First-principles data

Crystal; Space group; Case; Method; Remark; Result
SrLaFeSnO6; Pc; Mn substituting for Fe, 1 in 4; AM05; "not the ground state; doubtful: the moment doesn't fit the electron count, so bands are partly filled on this k-mesh"; "theoretical widest gap near the Fermi level 0.319 eV; theoretical gap between filled and empty levels 0.000 eV"
Pd₅Au intermetallic; No. 12; (100) surface, slab thickness = 4.5 Å; AM05; -; work function 5.26 eV
TiAuAl intermetallic; No. 107; -; AM05; -; "density of states within about 0.2 eV of the Fermi level 0.560 states/eV per atom; mean Fermi velocity 3.883 10⁵ m/s"
hafnium zirconium gold nitride (Hf₂ZrAuN); No. 123; -; MS2; doubtful: it includes the strain energy of another functional's geometry; energy of mixing from Hf3AuN and Zr3AuN in the Pm-3m structure 0.705 meV/atom
Ag₁₂CuIn₃ intermetallic; No. 123; neutral V_{In} defect (site 1 of 2), calculated in a cell of 32 atoms; PBEsol; -; density of states within about 0.4 eV of the Fermi level 0.291 states/eV per atom
MgPd₄In₃ intermetallic; No. 139; neutral Pd_{In} defect (8-fold site), 32-atom supercell, elemental reference states; PBEsol; -; defect formation energy 0.76 eV
SrGe₂ (strontium digermanide); No. 166; -; TPSS; -; theoretical gap between filled and empty levels 0.000 eV
MnNiSn intermetallic; No. 216; (110) surface, slab thickness = 10.2 Å; HSE06; -; "density of states within about 0.2 eV of the Fermi level 0.404 states/eV per atom; largest spin moment on one atom 4.350 μB"
Hf₄ZnGa intermetallic; No. 124; Tl_{Ga} defect, 1/4 substitution; r²SCAN+SOC; doubtful: it includes the strain energy of another functional's geometry; substitution energy 1.65 eV
magnesium aluminum boride (MgAl₂B₆); -; (10-10) film, ~14 Å thick ({11-20} of the parent hexagonal lattice), outermost Al replaced by Ga; SG4; -; density of states within about 0.2 eV of the Fermi level 0.176 states/eV per atom
lead tin selenide (Pb₃SnSe₄); No. 65; -; HSE06; -; theoretical gap between filled and empty levels 0.111 eV
NbSn₂S₄Se₂; No. 12; -; rVV10; -; bulk modulus 36 GPa
scheelite-type barium tungstate; No. 88; Ge_{W} defect, 25% Ge-doped; OFR2; -; "net spin moment of the cell 2 μB; largest spin moment on one atom 0.513 μB"
potassium manganese telluride (KMnTe₂); No. 119; (100) surface, slab thickness = 10.7 Å; LDA; doubtful: it includes the strain energy of another functional's geometry; surface energy 0.43 J/m2
Ca₂ScCu₉ intermetallic; No. 12; (100) surface, slab thickness = 8.2 Å; vdW-DF2; -; theoretical band gap 0.00 eV
TaTe₄ (tantalum tetratelluride); No. 15; Sc_{Ta} defect, 1/6 substitution; MACE-MPA-0 (machine-learned potential); -; substitution energy -1.47 eV